Calculated properties

We ran LDA on In4Al3Sb4As3 (R3m) (remark: doubtful: it includes the strain energy of another functional's geometry) and found that its formation energy is -0.15 eV per atom.
We ran RPA@r2SCAN on Be2LiNaP2 (P-3m1) (remark: doubtful: it includes the strain energy of another functional's geometry) and found that its formation energy is -0.64 eV per atom.
When AgAu2BaZn (I-4m2) is calculated with MACE-MPA-0 (machine-learned potential), the formation energy is -0.43 eV per atom.
When AsGa5P3Sb (R3m) is calculated with TM (remark: doubtful: it includes the strain energy of another functional's geometry), the formation energy is -0.25 eV per atom.
When Ca2CdSnN (P4/mmm) is calculated with PBEsol, the formation energy is -0.55 eV per atom.
When Ir5V3 (Amm2) is calculated with optB86b-vdW, the formation energy is -0.50 eV per atom.
When ZrVRu2 (P4/mmm) is calculated with PET-OMat-S (machine-learned potential), the formation energy is -0.35 eV per atom.
We ran mBEEF on GaGeLa2 (Fm-3m) and found that its formation energy is -0.62 eV per atom.
When S2Se4Ti2W (Cm) is calculated with r2SCAN (remark: doubtful: it includes the strain energy of another functional's geometry), the formation energy is -1.02 eV per atom.
When BaGaZn3 (I4mm) is calculated with r2SCAN, the formation energy is -0.29 eV per atom.
When GaIr2Ti (I4/mmm) is calculated with LDA, the formation energy is -0.79 eV per atom.
When BiCdEuK2Sb (I212121) is calculated with PBEsol, the formation energy is -0.58 eV per atom.